Computed values

PBEsol gives tetragonal AuNaSe [P4/nmm, No. 129] a volume of 20.9 Å³/atom.
PET-OMat-S (machine-learned potential) predicts that monoclinic Ti$_2$NiS$_2$Se$_2$ [Cm, No. 8] (-2% uniaxial strain parallel to [100]) has a volume of 17.2 Å³/atom.